## HCN adspecies on the Al termination of Ni2Al3(10-11)
r2SCAN+rVV10//rev-vdW-DF2 results
remark: the same calculation in rev-vdW-DF2 missed its lab check on binding energies
harmonic Gibbs free energy of adsorption at 10 Pa and 200 °C: -1.40 eV
harmonic Gibbs free energy of adsorption at 10 Pa and 300 °C: -1.13 eV
harmonic Gibbs free energy of adsorption at 10 Pa and 400 °C: -0.87 eV

## rhenium (space group P6_3/mmc), Au on Re's site at the I2 stacking fault on (0001)
DFT (r2SCAN) results
gold Bader net charge at the nearest site to the fault plane: -0.74 e
nearest-neighbor distance of Au on the site nearest the fault plane: 2.771 Å
QTAIM charge of Au at a site remote from the fault: -0.78 e
dNN(Au) far from the fault: 2.757 Å
relaxation volume far from the fault: 1.3 Å^3

## Pca2₁ ZrO2:N (3.12% anion-site substitution, 1.56% of O sites vacant for charge compensation), (001) film at -2% biaxial strain, Zr32O61N2 cell, uniform polarization reversal with oxygen crossing the cation planes, through Pbcm
r2SCAN+rVV10 results
mean anion–cation relative displacement: 0.701 Å
effective charge per anion over the polarization reversal path: -1.95 e

## Hf2Si2O5N2 in non-crystalline form, one He atom, at one cell's bottleneck, in a ring of 1 Hf, 5 Si, 4 N and 2 O atoms, centred 1.98 Å from the nearest atom of the undisturbed glass, closest contact He to O 2.17 Å
r2SCAN on r2SCAN+rVV10 geometries results
remark: not checked against measurements; a learned potential made the glass
percolation barrier for permeation through the glass, measured from the free gas: 0.62 eV
energy barrier for diffusion along the easiest path through the glass (highest point minus lowest-energy site): 0.55 eV

## gas-phase protolysis Co(EtCp)2 + HI → Co(EtCp)I + EtCpH, EtCpH: 1-ethylcyclopentadiene
ωB97M-V//ωB97X-D3(BJ) results
remark: this method missed its lab check on transition metals' reaction enthalpies
reaction enthalpy ΔHr (298 K): -20.1 kJ/mol
molar Gibbs energy change on reaction at 100 °C and a pressure of 1 bar: -49.2 kJ/mol
molar Gibbs energy change on reaction at 200 °C and a pressure of 1 bar: -56.0 kJ/mol
molar Gibbs energy change on reaction at 300 °C and a pressure of 1 bar: -62.4 kJ/mol
molar Gibbs energy change on reaction at 400 °C and a pressure of 1 bar: -68.4 kJ/mol

## CH3OH* → CH3O* + H* step on a θ-CuAl2(101) slab with mixed Al/Cu termination
r2SCAN+rVV10//rev-vdW-DF2 results
remark: not checked against measurements
reaction energy at infinite separation of the adsorbed species: -0.96 eV

## BCl3 adsorbed on the clean m-ZrO2(001) surface, coverage 0.93 per nm², intact
RPBE-D3//r2SCAN+rVV10 results
remark: not checked against measurements; the surface is metastable, as it has a lower form; at best metastable, as a reacted form is lower in r2SCAN+rVV10; a bond of the surface opens
electronic adsorption energy ΔE_ads, exothermic negative: -2.15 eV

## bixbyite dysprosia, substitutional barium impurity at the dysprosium site, on the 8a site with 6 O neighbours at a mean 2.28 Å, in the growth that favours it most, with chemical potentials relative to the elements of -4.64 eV for Ba and -7.83 eV for Dy
r2SCAN with HSE06 band edges results
remark: the guest's 4f shell is frozen; not checked against measurements
energy of formation for net charge +1 with the electron chemical potential at the VBM: 1.77 eV
energy of formation for net charge -1 with the electron chemical potential at the VBM: 3.38 eV
formation energy for EF in the middle of the band gap: 0.66 eV

## amorphous Ga-Zn-O with Ga:Zn = 1:2, Zn atom (bonded to 4 O; 3.09 Å from the defect) at interstitial H (charge +1; as a hydroxyl; nearest metals Zn at 2.5 Å, Zn at 2.5 Å, Zn at 2.5 Å, Zn at 2.8 Å and Zn at 2.8 Å)
HSE06 on r2SCAN geometries results
remark: such values missed their lab check; a learned potential made the glass; the sign means little, as η is near 1
⁶⁷Zn C_Q: 28.9 MHz

## ordered Hf0.5Zr0.5O2 (space group Pc), complex formed by interstitial hydrogen and a substitutional lanthanum impurity at the zirconium site, polar orthorhombic phase, Hf and Zr in alternate (001) planes, charge -1, spin 1/2, about C1 symmetry, nucleus: H with 1 O at 0.97 Å, 1 Hf at 2.36 Å, 1 Zr at 2.43 Å and 1 La at 2.94 Å, part of the defect, 2.43 Å from the atom with the most spin
hybrid DFT (HSE06) results
remark: this charge is never the stable one
¹H principal hyperfine coupling constant (smallest in magnitude): 2.24 MHz
intermediate-magnitude principal value of the ¹H hyperfine tensor: 2.52 MHz
largest-magnitude principal value of the ¹H hyperfine tensor: 9.79 MHz

## Al (space group Fm-3m), Li migration by the vacancy mechanism, on Al's site, paired with a vacancy of Al
RPBE on r2SCAN geometries results
remark: the same calculation in r2SCAN missed its lab check on differences between solutes
Ea for diffusion, equilibrium cv: 1.23 eV
Q at fixed vacancy concentration: 0.68 eV

## RuCl2(CO)3* → RuCl2(CO)2* + CO* over CsCl-type RuSi(110) terminated by Ru and Si, Si precoverage 14.4 nm⁻², 0.97 nm² cell
harmonic transition-state theory on rev-vdW-DF2 results
remark: this method missed its lab check on clean surfaces' barriers; the barrier may be too high, as the path starts above the reactants' lowest state; only an estimate, as no saddle converged; may be too fast, as any rise to the separated fragments isn't counted
log10 of the reactive uptake coefficient per gas-surface collision at T = 300 °C: 0.0